Formula & Symmetry & Method & Computed E$_{gap}$ [eV] \\
\hline
tetragonal Pt$_2$CoPdNi$_4$Si$_4$ & #107 & DFT (PBEsol) & 0.00 \\